Calculated properties

Within HISS, Mg on Ti's site in anatase TiO2 (I41/amd) (net spin 2 μB at charge +2 and 1 μB at charge +1) (remark: the same atoms are lower as another defect; the host also self-traps holes; such values missed their lab check) is found to have an E_opt (vertical), hole photoionization to the valence band from charge +2 of 2.78 eV. Within rev-vdW-DF2, IrO₂* → IrO* + O* on Ir(100) is found to have an iridium-oxygen distance in the activated complex (bond being broken) of 2.30 Å, a magnitude of the TS imaginary frequency with the slab atoms held fixed of 218 cm-1, a net Bader charge of the adsorbate at the transition state of -0.66 e and a ZPE correction to E_a,fwd of -0.02 eV. Within hybrid DFT (HSE06), an Al vacancy defect next to a Hf dopant on an Al site in α-alumina (charge 0, spin 1, about C1 symmetry, nucleus: Al with 6 O at 1.83 to 1.96 Å, 1.88 Å from the atom with the most spin) is found to have a ²⁷Al C_Q of -1.84 MHz, a nuclear quadrupole coupling asymmetry η of 0.43, a N↑ − N↓ in the atom's Voronoi cell of -0.004 electrons, a s-orbital spin population in the atom's PAW sphere of -0.002 electrons and a p-orbital spin population in the atom's PAW sphere of -0.004 electrons. the 5-cation-layer free-standing R3 HfO₂(111) slab (indexed on a 5.1 × 5.1 × 5.1 Å cell, with 2 × (O replaced by 2 F) on each face per 44 Å² cell, faces named by its polarization as cut) was studied in r2SCAN on r2SCAN+rVV10 geometries (remark: not checked against measurements), where its E_rel of the parent crystal (reference: bulk monoclinic P21/c) equals 203.7 meV per cation. As on O's site in β-Ga2O3 (C2/m) (on the 4i site with 3 Ga neighbours at a mean 1.87 Å) was studied in DFT (r2SCAN) (remark: a lower state may be missing), where its number of singly occupied orbitals in the +5 charge state equals 0.0. Within optB88-vdW//rev-vdW-DF2, Al(CH₃)₂(a) + MoO₂I₂(a) → Al(CH₃)₂I(a) + MoO₂I(a) on a Mo(111) surface (remark: the same calculation in rev-vdW-DF2 missed its lab check; a bond is so stretched that an adsorbate may be little more than its pieces; the barrier may be far too high, as the path may not begin at the reactant's lowest pose; the path's real top is probably higher; only an estimate, as no saddle converged) is found to have an activation barrier from reactants adsorbed at infinite separation of 1.54 eV. The etch step *RuCl2 + *Cl → RuCl3(g) (the Ru is an adatom, and takes Cl from the terrace) on Ru(101̄0) with 1.1 Cl/nm² on the terrace (0.92 nm² slab cell) was studied in r2SCAN+rVV10 (remark: not checked against measurements; r2SCAN+rVV10's magnetism here may be an artefact; the open-shell product is less sure), where its energy of the desorbed gaseous product relative to its adsorbed state equals 6.95 eV. Within r2SCAN+rVV10, a polar o-phase (Pca21) Hf₀.₅Zr₀.₅O₂ (111) film with 10 layers of metal ions and vacuum on both sides (polarized along c, alternating planes of hafnium and zirconium, F⁻ attached to the positive face and fluorine substituted for oxygen on the negative face, 1 of each per 45 Å²) (remark: not checked against measurements) is found to have a diagonal component of the surface stress tensor along the 7.14 Å cell edge (tension positive) of 4.95 N/m, a surface stress component perpendicular to the 7.14 Å axis (positive in tension) of 3.26 N/m and an unsigned shear surface stress along the cell's 7.14 Å side of 0.20 N/m. A Br atom (bonded to In; accepting an H bond from O; one of 3 alike) of intact adsorbed InBr3 on α-cristobalite SiO2(101) with 4.9 single silanols per nm² (coverage 0.61 per nm²) was studied in HSE06 ΔSCF on r2SCAN+rVV10 geometries (remark: not checked against measurements), where its Br 3d5/2 core-electron binding energy shift (ΔCEBE) relative to Br bound to In in an isolated InBr₃ molecule equals -0.93 eV. Within DFT (r2SCAN), a-Sn-Zn-O (Sn:Zn = 1:1) containing an H_i defect (Sn–H configuration (1.72 Å), 2.47 Å between H and the closest O, charge state q = -1) (remark: a learned potential made the glass; this method's wavenumbers just missed their lab check) is found to have a wavenumber of the stiffest harmonic H mode of 1834 cm-1 and a Bader net charge on hydrogen of -0.33 e. Within r2SCAN with half a core hole, an O atom (neighbours In at 2.12 Å (which has 5 O), In at 2.13 Å (5 O), In at 2.42 Å (5 O), In at 2.49 Å (6 O); 2.44 Å from the defect) at an O vacancy (charge +2; the missing O was bonded to 4 In; nearest metals In at 2.4 Å, In at 2.4 Å, In at 2.7 Å, In at 2.9 Å and Zn at 3.6 Å) in indium zinc oxide (amorphous, 2 In per 1 Zn) (spectrum broadened by 1 eV, photon energies calibrated using the experimental ZnO peak) (remark: not checked against measurements; a learned potential made the glass) is found to have a X-ray absorption cross-section σ at O K-edge peak 1 of 3 of 1.11 Mb, an O K-edge XAS peak cross-section (peak 2 of 3) of 0.83 Mb and a σ_abs at the 3rd of 3 O K-edge peaks of 0.42 Mb. SiH₃Cl adsorbed on silicon-terminated Mo₃Si(110) after deposition of 8.9 at./nm² of silicon (slab cell with a surface area of 1.35 nm²) was studied in RPBE//rev-vdW-DF2 (remark: the same calculation in rev-vdW-DF2 missed its lab check on clean surfaces), where its adsorption energy E_ads (negative = bound) equals 0.18 eV. A substitutional N impurity next to a substitutional Bi impurity in diamond-cubic germanium (Fd3̄m, No. 227) (exp. lattice, q = 0, C3v) was studied in RPBE, where its ⟨d(N–Ge)⟩ (defect N, 3 neighbors, 64-site cell, 1 k-point) equals 1.980 Å. Within DFT (r2SCAN), an O atom (bonded to 3 Ga; 3.86 Å from the defect) at an O vacancy (charge 0; the missing O was bonded to 2 In and 2 Ga; nearest metals In at 2.0 Å, Ga at 2.0 Å, Ga at 2.4 Å, In at 2.9 Å and In at 3.4 Å) in indium gallium oxide (amorphous, 1 In per 1 Ga) (remark: such values missed their lab check; a learned potential made the glass) is found to have a ¹⁷O QCC (C_Q) of 4.93 MHz and an asymmetry parameter of the nuclear quadrupole interaction of 0.20. A B dopant on a Ga site next to an As dopant on a N site in hexagonal gallium nitride (charge +1, spin 1/2, about Cs symmetry, nucleus: As with 1 B at 2.22 Å and 3 Ga at 2.30 to 2.31 Å, part of the defect and with the most spin) was studied in hybrid DFT (HSE06), where its ⁷⁵As NQCC equals 241 MHz, its nuclear quadrupole coupling asymmetry η equals 0.03, its N↑ − N↓ in the atom's Voronoi cell equals 0.377 electrons, its s-orbital spin population in the atom's PAW sphere equals 0.010 electrons, its p-orbital spin population in the atom's PAW sphere equals 0.245 electrons and its d-projected spin magnetization within the atom's PAW sphere equals 0.001 electrons. WF₆ on F-capped TiN(111), one full F layer on the next layer's N sites (adsorbed without dissociation, 1.08/nm²) was studied in r2SCAN+rVV10 (remark: an idealized termination), where its surface deformation energy equals 0.02 eV, its adsorbate preparation energy equals 0.02 eV, its E_int between the deformed adsorbate and surface equals -0.48 eV and its nonlocal dispersion component of E_ads equals -0.25 eV.